* amorphous Ga-Zn oxide (Ga:Zn = 2:1), Zn atom (bonded to 4 O; 2.81 Å from the defect) at interstitial H (charge -1; as H on metal; nearest metals Ga at 1.6 Å, Zn at 2.1 Å, Zn at 2.8 Å, Ga at 2.9 Å and Zn at 3.5 Å): LAK on r²SCAN geometries (remark: such values missed their lab check; a learned potential made the glass; usually not the lowest form at this charge; includes a lasting rearrangement of the glass) zinc-67 quadrupolar coupling C_Q -14.3 MHz
* step in which adsorbed NH$_2$ and adsorbed O react to give adsorbed NH and adsorbed OH on Al/Ru-terminated RuAl(110): rev-vdW-DF2 (remark: not checked against measurements) reaction energy at infinite separation of the adsorbed species 0.04 eV
* silicon-I, substitutional Be atom, charge -1, spin 1/2, about Cs symmetry, nucleus: Si with 4 Si at 2.36 to 2.37 Å, 3.91 Å from the atom with the most spin: r²SCAN on HSE06 geometries (remark: probably depends on the cell's size) atomic spin population (Voronoi partitioning) 0.022 electrons
* a-InGaZnO (In:Ga:Zn = 1:3:6), O atom (bonded to 1 Ga and 2 Zn; 3.44 Å from the defect) at interstitial H (charge -1; as H on metal; nearest metals Zn at 1.7 Å, Ga at 1.7 Å, Zn at 2.5 Å, Zn at 2.9 Å and Zn at 3.1 Å): r2SCAN (remark: such values missed their lab check; a learned potential made the glass; usually not the lowest form at this charge; the sign means little, as η is near 1) C_Q(¹⁷O) -2.71 MHz, η (EFG) 0.99
* reaction Ti(N(CH3)2)3(Cp)* → Ti(N(CH3)2)2(Cp)* + N(CH3)2* on Si-terminated C54-TiSi2(111) precovered with 7.7 CH3 per nm², A = 1.82 nm²: rev-vdW-DF2 (remark: this method missed its lab check on clean surfaces' barriers; the surface itself rearranges; an adsorbed state may be short-lived; the barrier may be too high, as the path starts above the reactants' lowest state; the layer rearranges into a higher form than its reference, and a lower one may exist) intrinsic activation energy of the surface step, from the adsorbed reactant 2.18 eV
* a single Ag adatom at a close-packed step of Al(100): transition-state theory on RPBE with r²SCAN+rVV10's prefactor (remark: the same calculation in r2SCAN+rVV10 missed its lab check on barriers; the prefactor is assumed, and may be tenfold off) interlayer mass-transport rate per path, exchange mechanism, downward, at 25 °C 3.4 s⁻¹, interlayer mass-transport rate per path, exchange mechanism, downward, at 100 °C 850 s⁻¹, interlayer mass-transport rate per path, exchange mechanism, downward, at 250 °C 460000 s⁻¹, interlayer mass-transport rate per path, exchange mechanism, downward, at 400 °C 1.5e+07 s⁻¹
* initially bare tetragonal SrTiO3(001), SrO-ended, after replacing 5.0 O per nm² by 2 Br each, 1.21 nm² cell: HSE06//r²SCAN+rVV10 (remark: a rebuilt layer, which a real surface needn't reach) vacuum-referenced VBM of the slab's upper half -6.52 eV, LUMO energy of the top half of the slab with respect to the vacuum level -2.94 eV
* centrosymmetric orthorhombic (Pbcn) HfO$_2$ with Sn dopants on 6.25% of the metal sites, -2% biaxial strain relative to the polar phase's (001) plane, lowest-energy orientation for this phase, one Hf$_{30}$Sn$_2$O$_{64}$ SQS cell: r2SCAN (remark: not checked against measurements) energy relative to the polar orthorhombic Pca2_1 film -37.4 meV per formula unit
* Al3Sc (Pm-3m), L12 structure, in shear on (001) along [100], other stresses relaxed: r2SCAN small-strain shear modulus 87 GPa
* face-centered cubic gold, V$_{Au}$-mediated Nb$_{Au}$ diffusion, path: the lowest for long-range travel: RPBE (remark: the same calculation in PBEsol missed its lab check) migration volume (positive if pressure raises the barrier) 4.0 Å^3, lowest slope of migration energy vs. tensile biaxial strain in the (111) plane among hop orientations -20 meV/%, strain derivative of the migration barrier for biaxial strain in the (111) plane (tensile positive), maximum over orientations -15 meV/%, minimum strain derivative of the migration barrier over orientations, uniaxial stress along [100] (tensile strain positive) -63 meV/%, (∂E$_m$/∂ε)_max over orientations, uniaxial stress along [100], tension positive 28 meV/%
* surface-fluorinated rutile-type SnO$_2$(110) with an areal F density of 9.3 nm⁻², reaction Sn(OiPr)3* + F* + iPrOH(g) → Sn(OiPr)4* + HF(g) at a top Sn atom (originally bonded to 5 O and 1 F), cell area 1.29 nm²: RPBE//r²SCAN+rVV10 (remark: not checked against measurements; a state may be metastable; crowded by its periodic images; sensitive to the slab's thickness) ligand-uptake reaction energy 1.56 eV
* α-cristobalite SiO$_2$(101) with 4.9 Q³ silanols/nm², surface O atom (bonded to Si; accepting an H bond from F; 0.1 Å above the adsorbate-free surface's top heavy atom) beside reacted atomic F (turned into HF (with H from the slab, with no bond to the surface)), surface coverage 0.61 nm⁻²: r²SCAN on r²SCAN+rVV10 geometries (remark: other products may be lower) Bader effective charge of oxygen in the ground state -0.86 e, O atomic spin moment (ground state) 0.70 μ_B